Calculated properties

Compound & Symmetry & Method & Modulus of elasticity in shear [GPa] & Modulus of elasticity [GPa] \\
\hline
Pt2CuIn & P4/mmm & r2SCAN & 68 & 183 \\
ludwigite-type Cu₂FeO₅B & - & r2SCAN+U & 63 & 165 \\